Simulation summary

the gas-phase silylation MoI4 + SiH4 → Mo(SiH3)I3 + HI by ωB97X-D3(BJ) -> Mo–I bond distance (reacting bond, first reactant) 2.53 angstrom, Mayer bond order (MBO) of the reactive Mo–I bond in the first reactant 1.28, Hirshfeld charge q_Mo in reactant 1 0.34 e, H–Si interatomic distance for the bond undergoing reaction in the second reactant 1.48 angstrom, Mayer bond order in reactant 2 of the H–Si bond involved in the reaction 0.96
reaction iPr-dad* → 2 CH3CH(CH3)NCH* on Ni/Si-terminated NiSi(111), iPr-dad: 1,4-diisopropyl-1,4-diazabutadiene by rev-vdW-DF2 (remark: this method missed its lab check; the surface itself rearranges; the barrier may be too low, as DFT didn't follow the whole path) -> reaction barrier measured from the adsorbed reactant 0.69 eV
the gas-phase dissociation SiH3Cl → SiH3 + Cl by r2SCAN-D4//ωB97X-D3(BJ) (remark: not checked against measurements) -> bond dissociation energy at 0 K 4.52 eV
clean (100)-oriented TiN surface, Cl atom (bonded to Hf, and to Ti of the surface; one of 4 alike) of intact adsorbed HfCl4, coverage 0.86 × 10¹⁴ cm⁻² by r2SCAN on r2SCAN+rVV10 geometries -> ground-state Bader charge of Cl -0.69 e, net Bader charge of the core-ionized chlorine atom, core-hole charge included -0.05 e, Bader electrons gained by the adsorbate upon core-hole creation (overestimates the charge transfer) 0.60
the aqueous conversion of [Ti(C6H5O2)(OH)(H2O)4]²⁺ (octahedral, singlet, ligand bound by 1 phenolic O, protonated at phenolic O) to [TiO(C6H6O2)(H2O)4]²⁺ (octahedral, singlet, ligand bound by 1 phenolic OH, protonated at coordinated phenolic O and phenolic O), balanced by liquid water; ligand, in any protonation state: catecholate by r2SCAN-D4/SMD//B3LYP-D4 with no outer waters (remark: not checked against measurements) -> standard Gibbs energy change at 25 °C 34.9 kJ/mol
NH3-aided reaction of SiF3-N(SiH3)2 (SiN cluster model) with liquid water to break the Si-N bond, 3 additional explicit water molecules, 1 M etchant, associative mechanism by ωB97M-V/SMD//B3LYP-D4 (remark: this method missed its lab check; no saddle was found, so a constrained structure stands in for it) -> Gibbs free energy of the first transition state (Si-O bond formation) relative to the separated reactants at 25 °C 33.0 kJ/mol
anatase-phase TiO2 with 2 Dy substituted for Ti and 1 O atom removed in a cell of 8 formula units, most stable configuration found, fully relaxed cell, P1 symmetry, ideal anatase axes with a ≤ b by LDA (remark: the same calculation in r2SCAN+rVV10 missed its lab check; the anatase cell is probably only metastable; the anatase cell is partly reconstructed) -> wavenumber of the soft transverse optical phonon polarised along a 438 cm⁻¹, soft-mode frequency ω_s in the b direction 124 cm⁻¹, soft TO mode frequency for E ∥ c 269 cm⁻¹, soft-mode fraction of the ionic dielectric constant along a 0.14, proportion of the ionic dielectric response along b arising from the soft phonon 0.20, relative contribution of the soft mode to the lattice dielectric constant along c 0.10
clean Si(001)-2×1, band of the bend of GeH bonded to three Si (2 modes per cell) at the reacting site after the step AsH3(g) → AsH2* + H* (at neighbouring atoms of two dimers in one row (bare Si and bare Ge)), 2.4 nm² cell by r2SCAN+rVV10 (remark: the product may have lower forms) -> harmonic vibrational frequency (intensity-weighted average) 555 cm⁻¹, harmonic wavenumber ν̃ of the deuterated analogue (D instead of H) 395 cm⁻¹
water molecule taken up intact or as two OH groups by an amorphous oxide of indium, gallium and zinc in the atomic ratio 3:1:1, at a site beside a void where it rests at charge 0 as a whole molecule, with O bonded to In at 2.33 Å, In at 2.59 Å, Fermi level at the conduction band minimum, against water vapour by HSE06 (relaxed in HSE06) (remark: a learned potential made the glass; not checked against measurements, and a related check on crystals missed; without dispersion; one site in one model) -> defect formation energy E^f[X^q] for q = 0 -0.53 eV
underdense amorphous InGaZnO4 of density 5.24 g/cm³, Ga atom (bonded to 4 O at 1.82 to 1.90 Å), quenched, defect-free, sample ID 4 by r²SCAN (remark: such values missed their lab check; a learned potential made the glass; the sign means little, as η is near 1) -> quadrupole interaction constant C_Q of the ⁷¹Ga nucleus -9.3 MHz, EFG asymmetry parameter η 0.90
hydrogenated a-C containing 36 atom % H (C96H54 supercell), one Xe atom, most stable location in one simulation box, center-to-nearest-atom distance in undisturbed glass: 2.33 Å, shortest contact: Xe···H 2.45 Å by PBE0-D3(BJ) on r2SCAN+rVV10 geometries (remark: not checked against measurements; the glass is a bond-switching model) -> energy of solution from the gas phase (negative if energetically favourable) 1.04 eV
amorphous Si3N4, surface groups: 4.3 NH2/nm² + 4.3 NH/nm², reaction [C5H9O2]* + Hf(NMe2)4 → NMe2* + [C5H9O2]Hf(NMe2)3 (Hf(NMe2)4 = tetrakis(dimethylamido)hafnium) at a full inhibitor layer of pivalic acid (bound by tBuCOOH + NH2* → C5H9O2* + NH3; 3.4 per nm²), less one molecule per cell,, supercell area 1.16 nm², p_gas = 10 Pa by transition-state theory on r2SCAN+rVV10 (remark: not checked against measurements; from a constrained structure, not a true saddle; its edge-sharing tetrahedra may be unusually reactive; one patch of a glass that a learned potential made; the slab has a lower form; with estimated vibrations) -> base-10 logarithm of the Arrhenius A factor for reaction from the adsorbed precursor state in s⁻¹ at 250 °C 8.6, log10[k(250 °C)/s⁻¹] for the adsorbed precursor state reacting -25.9